Compound & System & Method & Remark & E$_{TS}$ − E(separated reactants) [eV] \\
\hline
amorphous HfO2 with 6.7 OH per nm² & reaction [C3H7O]* + HfCl4 → Cl* + [C3H7O]HfCl3 at a full inhibitor layer of isopropanol (bound by iPrOH + OH* → C3H7O* + H2O; 5.0 per nm²), 1.19 nm² cell & r2SCAN+rVV10 & not checked against measurements; one patch of a glass that a learned potential made; other bonds change too; the top may be a constrained point on the way into the layer & 0.40 \\
clean Ru(0001) & reaction Cu(hfac)2 → Cu(hfac)* + hfac* (Cu(hfac)2 = bis(hexafluoroacetylacetonato)copper), 1.57 nm² cell & rev-vdW-DF2//r2SCAN+rVV10 & r2SCAN+rVV10 missed its lab check on barriers; a higher saddle may lie on the way; an unconfirmed saddle & -3.77 \\
clean W(110) & reaction MoOF4 → MoOF4* (between the inhibitors) at a full inhibitor layer of butanethiol (bound by BuSH → C4H9S* + ½ H2; 6.1 per nm²), less one molecule per cell,, 1.48 nm² cell & r2SCAN+rVV10 & not checked against measurements; the reference layer relaxed to a lower form; the top may be a constrained point on the way into the layer & -1.58 \\